Calculated properties

crystal & space group & system & method & remark & result & experiment \\
\hline
SrB2S4 & Cccm & - & PBEsol & - & G_Hill 27.04 GPa; VRH-averaged elastic modulus E 68.21 GPa; E − E(R-3) -65.24 meV atom⁻¹; ν_VRH 0.261; polycrystalline longitudinal elastic wave velocity vl 5.302 km s⁻¹ & - \\
Ta3HgN & Cmcm & on the lattice of Ta3ZnN & r2SCAN & - & average nearest-neighbor distance ⟨dNN⟩ 2.224 Å; average distance from the Hg site to its 8 nearest neighbors 2.753 Å & - \\
CsRbBr2I4 & R-3m & - & MS0 & - & electron effective mass m* 0.94 m_0 & - \\
SrAgAl3Ga3 & P4mm & -1% biaxial strain in the (100) plane & r2SCAN & - & c-axis length 7.950 Å; D_calc 5.020 g/cm3; average nearest-neighbor distance ⟨dNN⟩ 2.676 Å; shortest Ag–X distance (X in the first shell) 2.595 Å; maximum first-shell Ag–neighbour separation r_max 2.668 Å; strain perpendicular to the (100) plane 0.792 % & - \\
Sr2AuO2I & R-3m & - & PBEsol & without LO-TO splitting & highest Γ-point phonon frequency 591 cm⁻¹ & - \\
SnSiFe6Ge4 & P6/mmm & - & MACE-MPA-0 (machine-learned potential) & - & enthalpy of formation -0.10 eV atom⁻¹ & - \\
Pd3S & Cmcm & - & r2SCAN & - & cell length a 7.358 Å; b-axis length 5.354 Å; c-axis length 6.406 Å; D_calc 9.246 g/cm3; average nearest-neighbor distance ⟨dNN⟩ 2.321 Å; shortest S–X distance (X in the first shell) 2.301 Å & Pd3S (orthorhombic high-temperature phase, Ama2): density 9.58 g/cm³ (quenched, direct density measurement) \\
MgZnC & P42/mmc & - & LDA & - & 50th-percentile optical transition energy 3.572 eV & - \\
MgLuNi2P2 & P-3m1 & - & SevenNet-l3i5 (machine-learned potential) & - & compression modulus 104 GPa & - \\
In3Al2P2N2As & Pm & +2% strain applied along the [001] axis & HSE06 & - & computed band-gap energy 0.00 eV & - \\
BeCaO2 & I-42d & - & PET-OMat-S (machine-learned potential) & - & V/N 10.4 Å³ per atom & - \\
Mg3Zn3S2Se4 & P3m1 & at 4 GPa & PBEsol & - & V/N 21.7 Å³ per atom & - \\
BaMn2PSb & I4mm & - & r2SCAN & doubtful: it includes the strain energy of another functional's geometry & enthalpy of formation -0.55 eV atom⁻¹ & - \\
Cs2LiRhF6 & P-3m1 & +1% uniaxial strain along [11-20] & DD-r²SCANH & - & computed band-gap energy 7.83 eV & - \\
ordered Mo0.5W0.5O3 & P4mm & -0.8% strain applied along the [110] axis & PBEsol & - & computed minimum vertical band gap 0.310 eV & - \\
Cs6O2ClBr & Cmmm & - & DD-PBE0 & - & computed band-gap energy 2.86 eV & - \\